crystal; space group; method; result
trigonal SnP₂O₆F₂; #147; r²SCAN; "density 3.44 g/cm³; energy above competing phases -50 meV/atom; cohesive energy 5.02 eV/atom"
orthorhombic Mn₃Rh₂AuHg₂; #25; r²SCAN; magnetic moment 0.00 μB per atom